Computed values

| Compound | System | Functional | Result |
|---|---|---|---|
| gas-phase proton-transfer reaction WH3F3 + H2 → WH4F2 + HF | - | ωB97X-D3(BJ) | distance between the W and F atoms of the reacting bond in the first reactant 1.82 Å; first-reactant Mayer bond order for the W–F bond that undergoes reaction 1.13; Hirshfeld partial charge on the W atom of the first reactant 0.69 e; length of the reacting H–H bond in the second reactant 0.76 Å; MBO(H–H) for the reacting bond in the second reactant 1.00 |
| gas-phase proton-transfer reaction WBr4F + HF → WBr3F2 + HBr | - | ωB97X-D3(BJ) | new W–F bond length in the first product 1.82 Å; Mayer's bond order for the new tungsten-fluorine bond in the first-listed product 1.10; net atomic charge of W in the first product by Hirshfeld partitioning 0.62 e; length of the newly formed H–Br bond in the second product 1.42 Å; H–Br Mayer bond order in the second product (new bond) 0.99 |
| ligand-exchange pathway from WO(CH3)3F + Al(CH3)3 to WO(CH3)4 + Al(CH3)2F in the gas phase | - | ωB97X-D3(BJ) | distance between the W and F atoms of the reacting bond in the first reactant 1.95 Å; first-reactant Mayer bond order for the W–F bond that undergoes reaction 0.85; Hirshfeld partial charge on the W atom of the first reactant 0.73 e; Al–C bond length (reacting bond, second reactant) 1.96 Å; Al–C Mayer bond order in the second reactant (reacting bond) 1.05; Hirshfeld partial charge on the Al atom of the second reactant 0.59 e |
| the reactant complex of the gas-phase ligand exchange WH2(O)F2 + AlH3 → WH3(O)F + AlH2F | singlet | ωB97X-D3(BJ) | tungsten–fluorine distance for the bond that the reaction cleaves 1.86 Å; Mayer bond order of the W–F bond broken in the reaction 1.02; aluminum–hydrogen distance for the bond that the reaction cleaves 1.80 Å; Mayer bond order of the Al–H bond broken in the reaction 0.35; separation of the tungsten and hydrogen atoms between which the reaction forms a bond 1.82 Å; Mayer bond order of the W–H bond formed in the reaction 0.57 |
| product complex (PC) for WH3F3 + H2 → WH4F2 + HF (protolysis, gas phase) | total electron spin 0 | ωB97X-V | tungsten–fluorine distance for the bond that the reaction cleaves 2.45 Å; Mayer bond order of the W–F bond broken in the reaction 0.23; scissile H–H bond distance 2.40 Å; Mayer BO for the H-H bond that undergoes cleavage 0.00; separation of the tungsten and hydrogen atoms between which the reaction forms a bond 1.67 Å; Mayer bond order of the W–H bond formed in the reaction 0.95 |